DFT results

When Mg₃Pt₃In₂ in P6₃/mcm, no. 193 is calculated with r2SCAN meta-GGA, the plasma frequency is 4.70 eV, the rms Fermi velocity is 6.69 ×10⁵ m/s, the resistivity times mean free path is 16.7 ×10⁻¹⁶ Ω m², the lowest plasma frequency is 4.67 eV, the highest plasma frequency is 4.76 eV and the resistivity times mean free path along best axis is 16.6 ×10⁻¹⁶ Ω m².
We ran r2SCAN meta-GGA on EuNi₅As₃ in Cmcm, no. 63 and found that its mean Bader charge (Eu) is 1.39 e, its mean Bader charge (Ni) is 0.03 e and its mean Bader charge (As) is -0.51 e.